Simulation summary

Formula, Space group, Case, Functional, Remark, Surface energy [J/m²]
GaAlN2, R3m, "(11-20) surface, 6.3 Å film", PBE+D4, doubtful: it includes the strain energy of another functional's geometry, 2.45